Simulation summary

We ran DFT-r2SCAN on Nb7Ta2 (space group No. 12) and found that its minimum first-shell coordination distance d_min of Nb is 2.826 Å and its distance from niobium to the furthest atom in its first coordination sphere is 3.343 Å.